Computed values

At the r2SCAN+rVV10 level, the (211) surface of Pr4Bi3 (space group I-43d) (ending in half a plane of Pr over Pr and Bi) shows an E_vac − EF of 2.64 eV.

According to DFT-r2SCAN, the (001) surface plane of WTi3B4 (space group Pm) (terminated by a half layer of Ti, with B, B, Ti and W beneath) has an E_vac − EF of 3.15 eV.

According to DFT-r2SCAN, the (0001) surface of WFeP8 (space group P-31c) (ending in P over 3 P) has an E_vac − EF of 5.10 eV.

At the DFT-r2SCAN level, the (10-11) surface plane of VNbAu2S4 (space group P-6m2) (S-terminated, with Nb beneath) shows an E_vac − EF of 4.27 eV.

At the DFT-r2SCAN level, the (0001) surface plane of Co3TmB2 (space group P6/mmm) (terminated by 3 Co, with TmB2 beneath) shows an E_vac − EF of 4.62 eV.

At the DFT-r2SCAN level, the (103) surface plane of Fe2USi2 (space group I4/mmm) (Fe-terminated, with Si beneath) shows an E_vac − EF of 4.07 eV.

According to DFT-r2SCAN, the (010) surface plane of BiPd3 (space group Pmma) (terminated by 2 Pd, with PdBi beneath) has an E_vac − EF of 4.53 eV.

At the DFT-r2SCAN level, the (110) surface plane of spinel Rh2CoS4 (S-terminated, with Rh beneath) shows an E_vac − EF of 5.11 eV.

According to DFT-r2SCAN, the (0001) surface of NiPt (space group R-3m) (ending in Pt over Ni) has an E_vac − EF of 5.10 eV.

According to DFT-r2SCAN, the (021) surface plane of SnNbTi (space group Cmcm) (Sn-terminated, with Nb beneath) has an E_vac − EF of 4.02 eV.

At the DFT-r2SCAN level, the (011) surface plane of Ru2NbY2 (space group Immm) (Y-terminated, with Ru beneath) shows an E_vac − EF of 3.52 eV.

At the DFT-r2SCAN level, the (100) surface plane of IrNi7 (space group Fm-3m) (Ni3Ir-terminated, with 4 Ni beneath) shows an E_vac − EF of 5.08 eV.

According to DFT-r2SCAN, the (001) surface of Zr2Sn (space group Pnma) (ending in Zr over Sn) has an E_vac − EF of 3.54 eV.

At the r2SCAN+rVV10 level, the (110) surface plane of HgCu2GeTeSe3 (space group Cm) (Hg-terminated, with Te beneath) shows an E_vac − EF of 4.94 eV.

According to DFT-r2SCAN, the (0001) surface plane of Ga3IrSc3Ge2 (space group P-62m) (Ga3Ge2-terminated, with Sc3Ir beneath) has an E_vac − EF of 4.99 eV.

According to DFT-r2SCAN, the (10-14) surface of Ba6Ga5N (space group R-3c) (ending in Ba over Ba and 2 Ga) has an E_vac − EF of 2.27 eV.

According to DFT-r2SCAN, the (110) surface of SrRh2F11 (space group I4/mcm) (ending in 4 F over Rh2F4) has an E_vac − EF of 8.89 eV.

According to DFT-r2SCAN, the (101) surface plane of PdIr3Ba2Sb4 (space group P-4m2) (terminated by a half layer of Ba, with PdSb beneath) has an E_vac − EF of 2.57 eV.

According to DFT-r2SCAN, the (100) surface plane of AlPtPr (space group Pnma) (Pr-terminated, with Al beneath) has an E_vac − EF of 2.55 eV.

According to DFT-r2SCAN, the (001) surface plane of Nb2TaC3 (space group C2/m) (terminated by a half layer of Nb, with 3 C beneath) has an E_vac − EF of 3.31 eV.

At the DFT-r2SCAN level, the (100) surface plane of L21 InCu2Sc (terminated by a half layer of Cu, with ScIn beneath) shows an E_vac − EF of 4.22 eV.

According to DFT-r2SCAN, the (10-10) surface of ScAgGe (space group P-62m) (ending in Ag over Ge) has an E_vac − EF of 4.20 eV.

At the DFT-r2SCAN level, the (0001) surface plane of NiAs-type aluminum arsenide (space group P63/mmc) (terminated by a half layer of As, with Al beneath) shows an E_vac − EF of 5.47 eV.

According to DFT-r2SCAN, the (100) surface plane of InAuY2 (space group P4/mmm) (terminated by a half layer of Y, with AuIn beneath) has an E_vac − EF of 3.19 eV.

According to DFT-r2SCAN, the (110) surface of SnGe7 (space group P-43m) (ending in SnGe3 over 4 Ge) has an E_vac − EF of 4.61 eV.

According to DFT-r2SCAN, the (130) surface of Cu3Sn (space group Cmcm) (ending in Cu over half a plane of Sn and 2 Cu) has an E_vac − EF of 4.50 eV.

At the DFT-r2SCAN level, the (001) surface plane of AuPt3Sr2Si4 (space group P-4m2) (terminated by a half layer of Sr, with Pt beneath) shows an E_vac − EF of 2.02 eV.

According to DFT-r2SCAN, the (130) surface plane of AlYGe (space group Cmcm) (Ge-terminated, with Y beneath) has an E_vac − EF of 3.95 eV.

According to r2SCAN+rVV10, the (101) surface plane of Bi3Sr7O2 (space group I4/mmm) (SrO-terminated, with Sr beneath) has an E_vac − EF of 2.63 eV.

At the DFT-r2SCAN level, the (100) surface plane of plutonium sesquicarbide (space group I-43d) (Pu2C-terminated, with Pu2C beneath) shows an E_vac − EF of 2.88 eV.

According to DFT-r2SCAN, the (001) surface plane of PtRh4Sr2B4 (space group Fmmm) (Rh2Pt-terminated, with 2 B beneath) has an E_vac − EF of 4.39 eV.

According to DFT-r2SCAN, the (110) surface plane of Ti5Si2P2 (space group Cmce) (terminated by a half layer of TiP, with Si beneath) has an E_vac − EF of 4.26 eV.